First-principles data

h-ScN, substitutional Sb on the N site (Sb<sub>N</sub>), 1 out of 16 by r2SCANh → calculated widest gap near the Fermi level 0.903 eV, calculated gap between filled and empty levels 0.903 eV [experiment: undoped ScN (Fm-3m): band gap 0.9 eV]